Simulation summary

LDA predicts that TiPtTe4 in P2/m (at 1.5 gigapascals) has a density of states within about 0.2 eV of the Fermi level of 0.645 states/eV per atom.

r2SCAN predicts that Hf2PdN in Cmcm (uniaxial strain ∥ [100]: +1%) has a density of states within about 0.2 eV of the Fermi level of 0.594 states/eV per atom, an energy relative to the unstrained cell of 0.992 meV/atom and a uniaxial stress, positive in tension of 2.274 GPa.